DFT results

Ca2AlF8, (100) film, about 13 Å thick (on the ordered crystal's own axes), with Sr for the outermost Ca; HISS; work function 8.71 eV
Pd2Cu3Ga8 (space group Cmmm), Zn substituting for Ga (next to 4 Cu, 4 Ga and 2 Pd), 1 in 16; r²SCAN; substitution energy -0.01 eV
TaMo3CN (space group Imm2), (100) surface, 4.3 Å film; MACE-MPA-0 (machine-learned potential); surface energy 2.15 J/m²
GeSi$_{2}$Ti$_{2}$V (space group Cmmm, orthorhombic), (010) slab, 8.6 Å film; HSE06; density of states within about 0.2 eV of the Fermi level 0.388 states/eV per atom
LuMn4Al8 (space group C2/m), Ni substituting for Al (14-fold site), 1 in 16; GGA-PBEsol; substitution energy 0.65 eV
B$_{3}$V (space group C2/m, monoclinic), neutral missing B atom (7-fold site), 24-atom cell; r²SCAN; mean outward shift of the defect site's first shell of neighbours 0.060 Å; largest shift of a host atom 0.101 Å
cadmium(II) fluoride (CdF$_{2}$) (space group P4$_{2}$/mnm, tetragonal), (110) slab, 10.8 Å film; r2SCAN+SOC; electron affinity 5.10 eV; vs experiment: CdF2 (fluorite, Fm-3m): electron affinity = 4 eV (single crystal, photoemission yield)
bcc vanadium, (111) slab, 12.0 Å film; LDA (remark: doubtful: it includes the strain energy of another functional's geometry); surface energy 2.94 J/m²; vs experiment: V (bcc, Im-3m): mean surface energy = 2.5 J/m²
Ca$_{2}$HfO$_{4}$ (space group Pbam, orthorhombic), Hf-site Zr, 1 in 4; r²SCAN; lattice constant a 5.711 Å; lattice constant b 9.849 Å; lattice constant c 3.270 Å; mean distance from the doped site to its 6 nearest neighbours 2.123 Å; change in volume per atom 0.247 %
Br$_{10}$Rb$_{3}$S$_{2}$Ta$_{2}$Tl (space group Pmm2, orthorhombic); GGA-PBEsol; formation energy -1.32 eV per atom
Br$_{3}$F$_{3}$Ti$_{2}$ (space group Amm2, orthorhombic); LDA; volume 21.5 Å³ per atom
Pd2CuIn4 (space group R-3m), (10-11) surface, 10.9 Å film; HSE06; density of states within about 0.2 eV of the Fermi level 0.323 states/eV per atom